DFT results

glassy Ga2O3, Ga atom (bonded to 4 O; 3.27 Å from the defect) at an O vacancy (charge +2; the missing O was bonded to 3 Ga; nearest metals Ga at 2.1 Å, Ga at 2.2 Å, Ga at 3.0 Å, Ga at 3.1 Å and Ga at 3.3 Å) by r2SCAN (remark: such values missed their lab check; a learned potential made the glass) => nuclear quadrupole coupling constant C_Q of ⁷¹Ga 16.9 MHz, quadrupole asymmetry parameter η 0.58
amorphous Ga-Zn oxide (Ga:Zn = 5:1), Ga atom (bonded to 5 O; to 4 O without the defect; 2.90 Å from the defect) at interstitial H (charge -1; as a hydroxyl; nearest metals Zn at 2.2 Å, Ga at 2.6 Å, Ga at 2.7 Å, Ga at 2.8 Å and Ga at 2.9 Å) by LAK on r2SCAN geometries (remark: such values missed their lab check; a learned potential made the glass; metals trap two of the electrons; includes a lasting rearrangement of the glass; the sign means little, as η is near 1) => nuclear quadrupole coupling constant C_Q of ⁷¹Ga 13.0 MHz
amorphous GaZnO_x (Ga/Zn = 2/1), Ga atom (bonded to 4 O at 1.80 to 1.91 Å), no defects, quench #3 by LAK on r2SCAN geometries (remark: such values missed their lab check; a learned potential made the glass) => nuclear quadrupole coupling constant C_Q of ⁷¹Ga -19.9 MHz
amorphous InGaO_x (In/Ga = 1/5), Ga atom (bonded to 5 O; 3.55 Å from the defect) at an O vacancy with one H 2.8 Å away (charge -1; as H on metal; the missing O was bonded to 3 Ga; the metals nearest to the vacant site are Ga at 1.5 Å, Ga at 1.7 Å, Ga at 2.2 Å, Ga at 3.2 Å and Ga at 3.3 Å) by LAK on r2SCAN geometries (remark: such values missed their lab check; a learned potential made the glass; metals trap two of the electrons, and in HSE06 such forms are almost never as stable as charge +1; the sign means little, as η is near 1) => nuclear quadrupole coupling constant C_Q of ⁷¹Ga -9.5 MHz
a-InGaZnO (In:Ga:Zn = 1:3:6), Ga atom (bonded to 5 O; 2.38 Å from the defect) at interstitial H (charge +1; as a hydroxyl; nearest metals Ga at 2.4 Å, Zn at 2.6 Å, Zn at 2.6 Å, Ga at 2.8 Å and Zn at 3.1 Å) by LAK on r2SCAN geometries (remark: such values missed their lab check; a learned potential made the glass) => nuclear quadrupole coupling constant C_Q of ⁷¹Ga 8.4 MHz
InGaZnO4 (amorphous, low density, 5.24 g/cm³), Ga atom (bonded to 5 O; to 4 O without the defect; 3.96 Å from the defect) at an O vacancy holding two H (charge 0; as two H on metals; the missing O was bonded to 1 In, 1 Ga and 1 Zn; nearest metals Ga at 1.7 Å, Zn at 2.0 Å, In at 2.6 Å, Zn at 3.0 Å and In at 3.6 Å) by LAK on r2SCAN geometries (remark: such values missed their lab check; a learned potential made the glass; includes a lasting rearrangement of the glass; the sign means little, as η is near 1) => nuclear quadrupole coupling constant C_Q of ⁷¹Ga -22.9 MHz
amorphous In-Ga oxide (In:Ga = 2:1), Ga atom (bonded to 4 O; 1.99 Å from the defect) at an O vacancy (charge +2; the missing O was bonded to 2 In and 1 Ga; nearest metals Ga at 2.0 Å, In at 2.3 Å, In at 2.6 Å, Ga at 2.9 Å and Ga at 3.7 Å) by r2SCAN (remark: such values missed their lab check; a learned potential made the glass) => nuclear quadrupole coupling constant C_Q of ⁷¹Ga -13.5 MHz, quadrupole asymmetry parameter η 0.78
amorphous GaZnO_x (Ga/Zn = 1/1), Ga atom (bonded to 4 O; 3.26 Å from the defect) at an O vacancy (charge +2; the missing O was bonded to 2 Ga and 1 Zn; nearest metals Zn at 1.6 Å, Ga at 2.2 Å, Ga at 2.6 Å, Zn at 3.2 Å and Ga at 3.3 Å) by r2SCAN (remark: such values missed their lab check; a learned potential made the glass; includes a lasting rearrangement of the glass) => nuclear quadrupole coupling constant C_Q of ⁷¹Ga 22.6 MHz, quadrupole asymmetry parameter η 0.28